Calculated properties

With PBEsol, we obtain for YAlSc<sub>8</sub>N<sub>10</sub> (space group Cmmm, #65) an energy of mixing from YSc4N5 and AlSc4N5 in the I4/mmm structure of 23.65 meV/atom.